Within DD-RSH-CAM, Ni on Cd's site in wurtzite CdSe [P63mc] is found to have a shortest Ni–Se bond length, q = 0 of 2.49 Å and a Δr(Ni) from the lattice site, q = 0 of 0.08 Å.